Calculated properties

Mg2ZrIr3 (Cmmm)
functional: r2SCAN
bandwidth of hyperbolic dispersion: 0.00 eV
mean interband ε″ (800–2500 nm): 22

Pt3In2Si (Cmcm)
functional: r2SCAN
bandwidth of hyperbolic dispersion: 0.16 eV
mean interband ε″ (800–2500 nm): 30